Computed values

hexagonal TiPtSi in P-62m, no. 189 was studied in AM05, where its enthalpy of formation equals -1.05 eV per atom. tetragonal Rb2SrMgSb2 in P-4m2, no. 115 was studied in DFT-PBEsol, where its incompressibility equals 20 GPa.